First-principles data

With HSE06, we obtain for monoclinic BaPb2V6O18 in No. 5 (shear strain of +4.5% between the [001] and [010] directions) a calculated electronic band gap of 4.08 eV.
Calculations on orthorhombic Ti3Ir in No. 71 with vdW-DF2 yield a calculated electronic band gap of 0.00 eV. In experiments on Ti3Ir (A15, Pm-3n), the band gap is 0 eV (a metal, no gap).
Calculations on MnPtNi4 in P2/m with PBEsol+DMFT yield a calculated electronic band gap of 0.00 eV.
Calculations on SnSi7 in P3m1 (+3.6% biaxial strain in the (0001) plane) with MS-B86bl (remark: doubtful: so small a gap may close between the k-points) yield a calculated electronic band gap of 0.06 eV.
With MS1, we obtain for Cu3In2 in P-3m1 (on the lattice of Ag3In2) a calculated electronic band gap of 0.00 eV.
Calculations on CsCdZn3As3 in Pmm2 with r2SCAN0 yield a calculated electronic band gap of 1.69 eV.
With HSE06+D3, we obtain for trigonal ordered In0.5Ga0.5Se0.5Te0.5 in No. 156 (-1.5% biaxial strain parallel to (0001)) a calculated electronic band gap of 1.04 eV.
Calculations on orthorhombic Ba2In3Si in No. 38 with HSE06 yield a calculated electronic band gap of 0.00 eV.